Calculations on one H2 molecule on free-standing graphene with a six-atom hole (one ring) with rev-vdW-DF2 on r²SCAN+rVV10 geometries (remark: r2SCAN+rVV10 missed its lab check on the few such cases measured; one such state, which may not be the lowest) yield an energy relative to the free gas (dissociated and chemisorbed) of -5.28 eV.
With rev-vdW-DF2, we obtain for the elementary step H2* + Cl* → HCl* + H* on CoSi2(111) with Si termination (remark: not checked against measurements) a reaction energy at infinite separation of the adsorbed species of 0.42 eV.
With rev-vdW-DF2//r²SCAN+rVV10, we obtain for GaMe3 adsorbed on 4H-SiC(0001), with one H on each top Si atom (molecular adsorption, coverage 1.02 nm⁻²) (remark: not checked against measurements) a ΔE_ads (negative means binding) of -0.33 eV.
Calculations on the gas-phase dissociative ionization e⁻ + MoHF2 → MoHF⁺ + F + 2 e⁻ with B2GP-PLYP-D3(BJ)//ωB97X-D3(BJ) (remark: not checked against measurements) yield a thermochemical threshold E_th(0 K) of 13.88 eV.
With a collision-limit estimate on r²SCAN-D4//PBE0-D3(BJ) with Lindemann falloff, we obtain for the gas-phase reaction NbF5 → NbF4 + F (remark: not checked against measurements) a log k upper limit (base 10, k in s⁻¹) at 300 °C and 100 Pa N2 of -30.9.
With HSE06 on r²SCAN geometries, we obtain for a Zn atom (bonded to 5 O; 3.93 Å from the defect) at interstitial H (charge -1; as a hydroxyl; nearest metals In at 2.3 Å, Ga at 2.5 Å, In at 2.5 Å, Ga at 2.8 Å and Zn at 3.0 Å) in amorphous InGaZnO4 quenched at 3 K/ps (remark: such values missed their lab check; a learned potential made the glass; metals trap two of the electrons, and in HSE06 such forms are almost never as stable as charge +1) a ⁶⁷Zn C_Q of 23.9 MHz.
Calculations on an In atom (bonded to 5 O at 2.03 to 2.24 Å) in amorphous In-Ga-Zn-O (In:Ga:Zn = 1:2:1) (defect-free quenched configuration #3) with LAK on r²SCAN geometries (remark: such values missed their lab check, which had only other elements; a learned potential made the glass) yield a nuclear quadrupole interaction constant C_Q(¹¹⁵In) of 189 MHz.
Calculations on monoclinic P21/c ZrO2 co-doped with Lu (6.25%) and Nb (6.25%) on the cation sublattice (0 GPa, Zr28Lu2Nb2O64 quasirandom supercell, single configuration) with r²SCAN+rVV10 yield an orientationally averaged static dielectric constant, clamped cell of 20.5, a lowest principal static dielectric constant at constant strain of 16.4, an intermediate principal static dielectric constant at constant strain of 21.7 and a largest eigenvalue of the static dielectric tensor at fixed strain of 23.3.
With transition-state theory on r²SCAN+rVV10, we obtain for the reaction MoF6 → MoF5* + F* on wurtzite-structure (B4) CoO(0001) with 5.7 bridging OH per nm², standing in for the native oxide of cobalt (10 Pa gas pressure, 1.40 nm² cell) (remark: this method missed its lab check on sticking probabilities; a higher saddle may lie on the way; a lower path may exist; other bonds change too; the saddle may be that of another motion) a log10 of the reactive uptake coefficient at 250 °C of 0.0.
Calculations on the vacancy–vacancy complex (V_O–V_Al) in rhombohedral LaAlO3 (energetically preferred configuration in each charge state) with r²SCAN (remark: rough, as the host's stress is far from linear; not checked against measurements) yield a pressure derivative of the (-1/-2) level position above the valence-band maximum of 7 meV/GPa and a shift per unit pressure of the (-1/-2) trap depth measured from the conduction band edge, E_C − E_T of -13 meV/GPa.
Calculations on one He atom in bond-switching model of amorphous SiO2 at normal density (diffusion bottleneck of a single cell, in an Si9O9 ring, centered 2.1 Å from the closest atom of the guest-free glass, closest contact d(He–O) = 2.32 Å) with PBE0-D3(BJ) on r²SCAN+rVV10 geometries (remark: the same calculation in r2SCAN+rVV10 missed its lab check on average over such films; the glass is a bond-switching model) yield an activation energy for permeation, from the gas phase to the top of the easiest path through the glass of 0.25 eV and a diffusion barrier (highest point on the lowest-barrier path through the glass, relative to the lowest-energy site) of 0.31 eV.
Calculations on H interstitial near the m-ZrO2(001)/a-SiO2 interface (0.9 Å from interface 1 in a-SiO2, bonded to 1 O for q = +1 and to 1 Si for q = -1) with HSE06 (remark: one site in one model; includes a wider rearrangement of the stack; the H stays a proton, with its electrons on the stack's own atoms; its depth differs with its charge; this method missed its lab check) yield a U_eff (q = 0) of -2.34 eV.
Calculations on the removal of NH2 from gaseous Al(NH2)3 to leave Al(NH2)2 with PBE0-D3(BJ)//ωB97X-D3(BJ) (remark: not checked against measurements) yield a D_0 of 4.38 eV.
With ωB97M-V//ωB97X-D3(BJ), we obtain for gaseous RuBr(CO)2⁺ (cation of: bromodicarbonylruthenium) a ground-state multiplicity of 1.
With transition-state theory on HSE06-D3(BJ)//r²SCAN+rVV10, we obtain for the reaction SiCl2(g) + Cl* → SiCl3* (insertion in a surface bond) at a surface Si atom on Si(001)-(2×1):Cl at an in-plane strain of −1.5% (A = 2.29 nm² per surface cell) (remark: not checked against measurements) a log10 r (r in s⁻¹ per free site), from the gas phase at 1 Torr and 400 °C of 0.4, a log10 r (r in s⁻¹ per free site), from the gas phase at 1 Torr and 600 °C of 0.6, a log10 r (r in s⁻¹ per free site), from the gas phase at 1 Torr and 800 °C of 0.8, a log10 r (r in s⁻¹ per free site), from the gas phase at 1 Torr and 1000 °C of 1.0, a log10 of the surface reaction rate constant in s⁻¹, starting from the adsorbed state, at 400 °C of 8.6 and a log10 of the surface reaction rate constant in s⁻¹, starting from the adsorbed state, at 600 °C of 9.3.
Calculations on the gas-phase reaction BiH2(OtBu) → BiH + tBuOH with CCSD(T)//PBE0-D3(BJ) (remark: not checked against measurements; the products need a change of spin) yield a ΔH^‡(298 K), single step of 142.4 kJ/mol.
Calculations on the gas-phase ion-pair dissociation e⁻ + SiHFBr2 → SiHBr2⁺ + F⁻ + e⁻ with PBE0-D3(BJ)//ωB97X-D3(BJ) (remark: not checked against measurements) yield a thermochemical threshold E_th(0 K) of 10.72 eV.
With HSE06 on r²SCAN geometries, we obtain for an O atom (neighbours Ga at 1.98 Å (which has 4 O), Zn at 2.05 Å (4 O), In at 2.16 Å (5 O), In at 2.18 Å (5 O); 2.38 Å from the defect) at an O vacancy holding one H (charge +1; as H on metal; the missing O was bonded to 1 In, 1 Ga and 2 Zn; nearest metals Ga at 1.8 Å, Zn at 2.0 Å, In at 2.1 Å, Zn at 2.7 Å and Zn at 3.0 Å) in amorphous In-Ga-Zn oxide (In:Ga:Zn = 5:1:6) (remark: such values missed their lab check; a learned potential made the glass) a ¹⁷O QCC (C_Q) of -1.78 MHz and an asymmetry parameter η of the electric field gradient tensor of 0.66.
With optB88-vdW//rev-vdW-DF2, we obtain for HfI4 (C2/c) (remark: not checked against measurements; has imaginary modes) a harmonic formation enthalpy at 298 K relative to solid Hf and gaseous I2 at 1 bar of -1.276 eV per atom.
Calculations on MeOH adsorbed on θ-TaN(0001), with a full layer of NH in the places of the next N (coverage 1.12 per nm², intact) with vdW-DF2 (remark: not checked against measurements; an idealized termination) yield a ΔE_ads (negative means binding) of -0.31 eV.
With r²SCAN, we obtain for wurtzite ZnO co-doped with Na (8.33% of cation sites) and Y (8.33% of cation sites) (zero pressure, one Zn40Na4Y4O48 SQS, single-domain state) (remark: the same calculation in r2SCAN+rVV10 missed its lab check) a piezoelectric coefficient d33 of 22.8 pm/V, a piezoelectric coefficient d31 of -10.3 pm/V, a piezoelectric coefficient d15 of -14.7 pm/V and an effective d33,f of a film clamped by its substrate, along c of 9.81 pm/V.
Calculations on the reaction OH* + CF3C2H4SH → C3H4F3S* + H2O on amorphous HfO2 surface with an OH density of 6.7 nm⁻² (10 Pa gas pressure, 1.19 nm² cell) with transition-state theory on HSE06-D3(BJ)//r²SCAN+rVV10 (remark: r2SCAN+rVV10 missed its lab check on sticking probabilities; one patch of a glass that a learned potential made; the product can fall back, so it assumes a further step that takes 1 s; with estimated vibrations) yield a log10 of the site-normalised net rate (s⁻¹) at 150 °C, parallel reactions not considered of -3.1, a log10 of the site-normalised net rate (s⁻¹) at 250 °C, parallel reactions not considered of -2.5, a log10 of the site-normalised net rate (s⁻¹) at 350 °C, parallel reactions not considered of -1.7 and a log10 of the site-normalised net rate (s⁻¹) at 450 °C, parallel reactions not considered of -1.1.
Calculations on Rh (Fm-3m, #225) (uniaxial tension along [111] superimposed on a constant hydrostatic pressure of 8 GPa, other stress components relaxed, stress and strain relative to the hydrostatic state) with r²SCAN (remark: run without spin, though a magnetic state lies lower at the highest stress; past the first instability in r2SCAN) yield a deformation enthalpy at 10% elongation of 171.8 meV/atom, a deformation enthalpy at 12.5% elongation of 249.9 meV/atom, a deformation enthalpy at 15% elongation of 334.5 meV/atom, a deformation enthalpy at 17.5% elongation of 423.2 meV/atom, a deformation enthalpy at 20% elongation of 514.2 meV/atom and a deformation enthalpy at 22.5% elongation of 605.9 meV/atom.
Calculations on the bimolecular gas-phase addition step HCHO + OsO4 → OsO2(HCOO)(OH) with PW6B95-D3(BJ)//ωB97X-D3(BJ) (remark: not checked against measurements) yield an activation enthalpy at 298 K relative to the separated reactants on the singlet surface of 90.5 kJ/mol.